DFT results

When Ag3 Sr1 [#166] is calculated with RPA@r²SCAN, the enthalpy of formation is -0.14 eV per atom.